Calculated properties

Calculations on Al(CH3)3 adsorbed on O-precovered Mo(110) with 6.2 O atoms per nm² (slab cell with a surface area of 1.12 nm²) with rev-vdW-DF2 (remark: this method missed its lab check on clean surfaces; an adsorbed state may be short-lived) yield an adsorption energy (negative values indicate binding) of -1.37 eV and an E_ads − E_ads(clean surface), positive if weaker of 0.49 eV.
With optB88-vdW//rev-vdW-DF2, we obtain for (CH3)3CNH2 adsorbed on Ru(0001) precovered with 3.1 Me-amd per nm² (1.59 nm² cell, Me-amd: N,N'-dimethylacetamidinate) (remark: the same calculation in rev-vdW-DF2 missed its lab check on clean surfaces) an adsorption energy (negative values indicate binding) of -0.52 eV.
Calculations on RhF6 adsorbed on Si-precovered Rh(111) with 9.9 Si atoms per nm² (slab cell with a surface area of 1.01 nm²) with rev-vdW-DF2 (remark: this method missed its lab check on clean surfaces; an adsorbed state may be short-lived; it may split as it lands) yield an adsorption energy (negative values indicate binding) of -7.37 eV and an E_ads − E_ads(clean surface), positive if weaker of -3.29 eV.